Calculated properties

LaNi₄In intermetallic (space group No. 216); r2SCAN meta-GGA; density of states within about 0.2 eV of the Fermi level: 0.568 states/eV per atom
ZrRuRhGa intermetallic (space group No. 216); WC; density of states within about 0.2 eV of the Fermi level: 0.103 states/eV per atom